First-principles data

Cd4Mg3SeTe6 (Cm), +2% biaxial strain in the (001) plane
functional: GGA-PBEsol
lattice constant a: 15.29 Å
lattice constant b: 4.620 Å
lattice constant c: 13.18 Å
density: 4.894 g/cm³
mean distance to the nearest neighbour: 2.749 Å
shortest distance from Cd to its first shell of neighbours: 2.662 Å